[SevenNet-l3i5 (machine-learned potential)] monoclinic Zr2HfWN4 (C2/m): shear modulus (Hill average) = 72.05 GPa, Young's modulus (Hill average) = 197.6 GPa, Poisson's ratio (Hill average) = 0.371, longitudinal speed of sound in a polycrystal = 5.746 km/s, transverse speed of sound in a polycrystal = 2.599 km/s, elastic Debye temperature = 384.4 K